When UCo4B4 (P42/nmc) is calculated with r2SCAN, the Fermi-level density of states is 0.41 per eV per atom.
When Ti₅NbIr₆ (Immm) is calculated with r2SCAN, the Fermi-level density of states is 0.49 per eV per atom.
When Ba₂MnTaO₆ (I4/mmm) is calculated with r²SCAN+U shifted to the HSE06 gap, the ordinary refractive index at 589 nm is 2.24 and the n_c(589 nm) is 2.07.
When K₂AgAl₃F₁₂ (R3̄m) is calculated with r2SCAN, the computed E_g (direct) is 4.22 eV.
When Fr₂Na₃Br₅ (C2/m) is calculated with HSE06, the computed E_g (direct) is 4.96 eV, the computed band gap with SOC is 4.81 eV and the computed minimum vertical band gap in the presence of SOC is 4.81 eV.
When K₂Mo₃O₁₀ (potassium trimolybdate) (C2/c) is calculated with r2SCAN, the DOS effective mass m_d* of the conduction band is 17 m₀, the effective density of states for electrons at room temperature is 1.8e+21 cm⁻³, the energy of the next conduction band above the lowest one is 0.00 eV, the effective mass of a hole (m*_h) is 7.9 m₀, the hole density-of-states effective mass is 8.2 m₀ and the effective valence band density of states (300 K) is 5.9e+20 cm⁻³.
When YZr₄Ru₅ (P4/mmm) is calculated with r2SCAN, the mean imaginary part of the interband dielectric function from 800 to 2500 nm is 27.
When Mg₁₄FeVO₁₆ (P4/mmm) is calculated with r²SCAN+U, the largest sphere-integrated spin magnetic moment is 3.43 μB.